First-principles data

compound	symmetry	case	functional	remark	result
HfZrO4	Pc	Si on Hf's site next to a vacancy of O, polar orthorhombic phase, Hf and Zr in alternate (001) planes, charge -1, spin 1/2, on the O site with 2 Hf and 1 Zr at a mean 2.11 Å, about C1 symmetry	PBEsol on HSE06 geometries	-	net spin on all the Hf atoms 0.08 electrons; net spin on all the O atoms 0.32 electrons; net spin on all the Si atoms 0.41 electrons; net spin on all the Zr atoms 0.19 electrons
o-hafnium dioxide	Pca2$_{1}$	Si–Si complex ($\mathrm{Si_{Hf}}$–$\mathrm{Si_{Hf}}$), charge -1, spin 1/2, about C1 symmetry	PBEsol on HSE06 geometries	this charge is never the stable one; the electron may be partly the host's own	net spin on all the Hf atoms 0.05 electrons; net spin on all the O atoms 0.37 electrons; net spin on all the Si atoms 0.58 electrons
zircon-type hafnium orthosilicate	-	substitutional Ti impurity at the Hf site ($\mathrm{Ti_{Hf}}$), charge -2, spin 1, about Cs symmetry	HSE06	-	net spin on all the Hf atoms 0.02 electrons; net spin on all the O atoms 0.21 electrons; net spin on all the Si atoms 0.02 electrons; net spin on all the Ti atoms 1.74 electrons